Q: What does r2SCAN meta-GGA give for Rh3Hf2Sc2 [R-3m]?
A: The permittivity at 633 nm (ε1) is 2.4 and the permittivity at 633 nm (ε2) is 18.

Task: estimate the r2SCAN meta-GGA result for AlV2Ti2 [I4/mmm].
Answer: permittivity at 633 nm (ε1) 5.5 and permittivity at 633 nm (ε2) 28

Task: estimate the r2SCAN meta-GGA result for Cu5Ni6Sb [P2/m].
Answer: permittivity at 633 nm (ε1) -7.9 and permittivity at 633 nm (ε2) 18

Q: What does r2SCAN meta-GGA give for Sn2Rh2La [I4/mmm]?
A: The permittivity at 633 nm (ε1) is 3.3 and the permittivity at 633 nm (ε2) is 15.

Q: What does r2SCAN meta-GGA give for PdSc2La [P4/mmm]?
A: The permittivity at 633 nm (ε1) is -5.9 and the permittivity at 633 nm (ε2) is 20.

Q: What does r2SCAN meta-GGA give for In2Mg6La [P4/mmm]?
A: The permittivity at 633 nm (ε1) is -17 and the permittivity at 633 nm (ε2) is 24.

Task: estimate the r2SCAN meta-GGA result for Au2Ag2CaBa [P-3m1].
Answer: permittivity at 633 nm (ε1) -7.6 and permittivity at 633 nm (ε2) 15

Task: estimate the r2SCAN meta-GGA result for InRh3Zr2 [P-3m1].
Answer: permittivity at 633 nm (ε1) 7.7 and permittivity at 633 nm (ε2) 12

Task: estimate the r2SCAN meta-GGA result for Zr5ScN6 [C2/m].
Answer: permittivity at 633 nm (ε1) -12 and permittivity at 633 nm (ε2) 1.4

Task: estimate the r2SCAN meta-GGA result for SnIn5La6 [Cmmm].
Answer: permittivity at 633 nm (ε1) -6.8 and permittivity at 633 nm (ε2) 20

Task: estimate the r2SCAN meta-GGA result for SrIrSn [C2/m].
Answer: permittivity at 633 nm (ε1) 1.9 and permittivity at 633 nm (ε2) 18

Q: What does r2SCAN meta-GGA give for SrMgAu2Ga [I-4m2]?
A: The permittivity at 633 nm (ε1) is -18 and the permittivity at 633 nm (ε2) is 12.

Q: What does r2SCAN meta-GGA give for Al9Ru2Ba [P6/mmm]?
A: The permittivity at 633 nm (ε1) is 10 and the permittivity at 633 nm (ε2) is 22.

Task: estimate the r2SCAN meta-GGA result for Al2NiLu [Cmcm].
Answer: permittivity at 633 nm (ε1) -2.4 and permittivity at 633 nm (ε2) 21

Q: What does r2SCAN meta-GGA give for SnGa3Ir4Y2 [P-4m2]?
A: The permittivity at 633 nm (ε1) is -0.55 and the permittivity at 633 nm (ε2) is 21.

Task: estimate the r2SCAN meta-GGA result for Cu5TiSc4 [P4/mmm].
Answer: permittivity at 633 nm (ε1) -2.9 and permittivity at 633 nm (ε2) 8.4